Calculated properties

a regular O atom near the interface of amorphous HfO2 on amorphous In3GaZn2O8, 4.0 Å into the amorphous In3GaZn2O8 from interface 1, total charge +1, reaction: O-H → H on another O, sought towards the channel's middle / HSE06 + transition-state theory with a kT/h prefactor (remark: one path at one site in one model; the products have a lower arrangement; not checked against measurements) / log10 of the ZPE-corrected reverse rate constant in s⁻¹ at 125 °C: 7.9 / log10 of the ZPE-corrected reverse rate constant in s⁻¹ at 400 °C: 10.2
regular Si-O bond near the interface of HfO2/SiO2 on Si0.75Ge0.25(001) strained to Si, 0.5 Å into the amorphous SiO2 from interface 1, the upper (001) face of Si0.75Ge0.25 against SiO2, total charge 0, reaction: Si-O + H2 → Si-H + H-O / HISS + transition-state theory with a kT/h prefactor (remark: one path at one site in one model; may include a change elsewhere in the stack; not checked against measurements) / log10 of the ZPE-corrected reverse rate constant in s⁻¹ at 125 °C: -0.7 / log10 of the ZPE-corrected reverse rate constant in s⁻¹ at 400 °C: 5.1